Calculated properties

When a Zn atom (bonded to 4 O at 1.95 to 2.08 Å) in amorphous InGaZnO₄ with a low mass density of 5.24 g cm⁻³ (no defects, quench #7) is calculated with HSE06 on r2SCAN geometries (remark: such values missed their lab check; a learned potential made the glass), the quadrupole coupling C_Q of ⁶⁷Zn is 15.3 MHz.